Calculated properties

At the HSE level, the (010) monoclinic SnGe₄Si surface (Cm) (4.1 Å thick hydrogen-passivated film) shows an electron affinity χ of 2.71 eV.
At the optB88-vdW level, the (001) surface of NiSiO3 (C2/c) (7.3 Å film) (remark: doubtful: the cells may differ in a second way, such as a distortion that only some of them made, so their differences needn't come from the stated change) shows an electron affinity χ of 5.81 eV.